Simulation summary

r2SCAN predicts that Mn$_{2}$YPN [Cmcm, orthorhombic] has an energy of formation of -1.1 eV/atom. r2SCAN predicts that CuCd4Se5 [I-4] has an energy of formation of -0.6 eV/atom. r2SCAN predicts that iron cobaltite [Imma, orthorhombic] has an energy of formation of -1.4 eV/atom. HSE06+D3 gives orthorhombic SnHfTe4 [Cmc21, #36] an energy of formation of -0.6 eV/atom. r²SCAN+rVV10 predicts that BiSb$_{3}$O$_{9}$ [P2$_{1}$/m, monoclinic] has an energy of formation of -1.5 eV/atom. When NiFe2O4 (trevorite, Fd-3m) is measured, the formation enthalpy is -1070.5 kJ/mol (298 K). r2SCAN predicts that inverse spinel nickel ferrite [Imma, orthorhombic] has an energy of formation of -1.6 eV/atom. r2SCAN gives Lu$_{2}$Na$_{2}$B$_{2}$TeO$_{10}$ [P2$_{1}$/c, monoclinic] an energy of formation of -2.6 eV/atom. HSE06 predicts that ScAsTe [Pnma, orthorhombic] has an energy of formation of -1.1 eV/atom. r2SCAN gives Rh$_{2}$YSi$_{2}$ [I4/mmm, tetragonal] an energy of formation of -1.2 eV/atom. When Co (face-centered cubic, Fm-3m) is measured, the formation enthalpy is 0.11 kcal/mol (298 K, relative to hexagonal Co). r2SCAN predicts that alpha-cobalt [P6$_{3}$/mmc, hexagonal] has an energy of formation of 0.0 eV/atom. r2SCAN predicts that BiLaO$_{2}$I$_{2}$ [P4mm, tetragonal] has an energy of formation of -2.0 eV/atom. HSE06 predicts that BaGe2O5 [Pbam] has an energy of formation of -1.9 eV/atom. r²SCAN+U predicts that wakefieldite (yttrium orthovanadate) has an energy of formation of -3.2 eV/atom. r²SCAN+rVV10 gives Zn$_{3}$Rb$_{2}$SiP$_{4}$ [Ibam, orthorhombic] an energy of formation of -0.5 eV/atom. PBEsol gives Al$_{3}$CuSc$_{2}$ [R-3m, rhombohedral] an energy of formation of -0.5 eV/atom. r2SCAN predicts that LiSiB [P63mc] has an energy of formation of -0.1 eV/atom. r2SCAN predicts that Ti$_{2}$ScN$_{3}$ [C2/m, monoclinic] has an energy of formation of -2.0 eV/atom. r2SCAN gives Ga$_{11}$S$_{16}$ [P-4m2, tetragonal] an energy of formation of -0.7 eV/atom. r2SCAN gives La2Pd2O5 [P42/m] an energy of formation of -2.4 eV/atom. r2SCAN predicts that Fe$_{3}$ZrGe$_{2}$ [P2$_{1}$/m, monoclinic] has an energy of formation of -0.3 eV/atom. HSE06 gives ZnCuAgSiTe$_{4}$ [I-4, tetragonal] (non-spin-polarized) an energy of formation of -0.3 eV/atom. r2SCAN predicts that Ca$_{3}$BN$_{3}$ [P4/mmm, tetragonal] has an energy of formation of -1.3 eV/atom. r²SCAN+rVV10 predicts that Rb$_{2}$Se$_{5}$ [P2$_{1}$2$_{1}$2$_{1}$, orthorhombic] has an energy of formation of -0.7 eV/atom. r²SCAN+U gives MoVCrO$_{7}$ [P-1, triclinic] an energy of formation of -2.2 eV/atom.